First-principles data

| crystal | symmetry | case | method | QTAIM atomic charge of Hf in the ground state [e] | Hf Bader charge variation ΔQ with respect to the perfect lattice [e] |
|---|---|---|---|---|---|
| monoclinic HfO2 | P21/c | F on O's site next to interstitial F, charge 0, on the O site with 3 Hf at 2.04 to 2.14 Å, atom: Hf with 6 O at 2.04 to 2.29 Å and 2 F at 2.27 to 2.47 Å, 2.3 Å from the defect | r2SCAN meta-GGA | 2.68 | 0.03 |